Calculated properties

1. BaPtTeO6 (P312): PBEsol (remark: doubtful) hole mass (harmonic mean over directions) 4.566 m_e
2. chalcopyrite ZnSiAs2 (I-42d, No. 122): PBEsol hole mass (harmonic mean over directions) 0.151 m_e
3. BeSe (P6_3/mmc, No. 194), at 6 GPa: GLLB-SC hole mass (harmonic mean over directions) 0.403 m_e
4. cubic BaTiO3 (Pm-3m, No. 221), -1.6% biaxial strain in the (001) plane: r2SCAN (remark: doubtful) hole mass (harmonic mean over directions) 1.194 m_e, energy relative to the unstrained cell 7.865 meV/atom